According to r2SCAN+U+rVV10, Co2LiRbBr8 [P-1, No. 2] has a net magnetic moment of 0.0 μB per atom. According to DFT-r2SCAN, Ga2Cu2Sc [P4/nmm, No. 129] has a mean Bader charge (Sc) of 1.61 e, a mean Bader charge (Cu) of -0.58 e and a mean Bader charge (Ga) of -0.23 e. According to DFT-r2SCAN, Sc2Cu2Zn15 [R-3m] has a states at the Fermi level of 0.36 per eV per atom. At the DFT-r2SCAN level, YPt4ZnAl2 [R-3m] shows a bulk modulus of 147 GPa. According to r2SCAN+U, Mn4LiO8 [P2_12_12_1, No. 19] has a field gradient Vzz (Li) of 0.028 ×10²¹ V/m², a field gradient's asymmetry (Li) of 0.84, a quadrupole coupling size (Li) of 0.027 MHz and a highest NQR line (Li) of 0.015 MHz. According to DFT-r2SCAN, KLiGa2H8 [R-3] has a hole mass (in the ab plane) of 1.8 m_e and a hole mass (along c) of 1.3 m_e. According to r2SCAN+rVV10, AlOCl [Pmmn] has an elastic constant (C44) of 13.6 GPa, an elastic constant (C55) of 15.3 GPa and an elastic constant (C66) of 103 GPa. According to DFT-r2SCAN, InYLa2 [P4/mmm, No. 123] has a mean Bader basin volume (La) of 30.0 Å³, a mean Bader basin volume (Y) of 23.2 Å³ and a mean Bader basin volume (In) of 42.0 Å³. According to DFT-r2SCAN, ZnNiCoNb [F-43m, No. 216] has a plasma frequency of 2.89 eV, a rms Fermi velocity of 4.86 ×10⁵ m/s, a resistivity times mean free path of 29.4 ×10⁻¹⁶ Ω m² and a spin polarisation of current of 100 %. According to DFT-r2SCAN, TiFe6P4 [P-6m2] has a volume of 12 Å³ per atom. At the r2SCAN+rVV10 level, Sr5MnS6 [C2/m] shows an elastic constant (C46) of 7.7 GPa. At the DFT-r2SCAN level, Hf2AuSi2 [P4/mbm] shows an interband ε2 (3 eV) of 17 and an interband ε2 (5 eV) of 11. According to DFT-r2SCAN, Sr3TiGe2O9 [P-3m1] has a formation energy of -2.8 eV per atom. According to DFT-r2SCAN, RbVO(P2O7) [P21/c] has a gap slope with pressure of 54.9 meV/GPa, a computed gap slope with log volume of -1.14 eV, a computed least direct gap slope with log volume of -1.15 eV and a hydrostatic bulk modulus of 20.7 GPa. According to DFT-r2SCAN, HfAu [P4/nmm] has a bulk modulus of 153 GPa. At the r2SCAN+rVV10 level, NaKTeCl6 [P312, No. 149] shows an energy above hull of 28 meV/atom, a cohesive energy of 2.82 eV/atom, a density of 2.48 g/cm³ and a formation energy with spin-orbit coupling of -1.427 eV/atom. At the DFT-r2SCAN level, Ga4MgLa5 [P4/mmm, No. 123] shows a reflectance (450 nm) of 61 %, a reflectance (550 nm) of 62 %, a reflectance (633 nm) of 59 % and a reflectance (650 nm) of 60 %. According to r2SCAN+rVV10, C38H30CuN4O4 [P-1, No. 2] has an energy above hull of 234 meV/atom, a cohesive energy of 5.22 eV/atom and a density of 1.58 g/cm³. At the DFT-r2SCAN level, Ir3Rh3V2 [Pm, No. 6] shows a resistivity times mean free path along worst axis of 12.9 ×10⁻¹⁶ Ω m². At the r2SCAN+U+rVV10 shifted to the HSE06 gap level, CoCd2Br6 [P-31m, No. 162] shows a refractive index at 589 nm (across c) of 2.06 and a refractive index at 589 nm (along c) of 2.01. At the r2SCAN+rVV10 level, Ge2SeS [P21/m] shows a gap slope with pressure of -53.5 meV/GPa, a computed gap slope with log volume of 1.42 eV, a computed least direct gap slope with log volume of 1.42 eV and a hydrostatic bulk modulus of 26.5 GPa. According to r2SCAN+rVV10, MnCoNiSe3 [P2_1/m, No. 11] has a log moment slope with log volume of 0.60 and a hydrostatic bulk modulus of 28.6 GPa. According to DFT-r2SCAN, CeNp2Zr3N6 [C2/m] has a net magnetic moment of 0.0 μB per atom. At the r2SCAN shifted to the HSE06 gap + SOC level, V2Bi4O11 [P1, No. 1] shows a refractive index at 589 nm (at 20° from c) of 2.22, a refractive index at 589 nm (nearly perpendicular to the ac plane) of 2.24 and a refractive index at 589 nm (at 34° from a) of 2.32.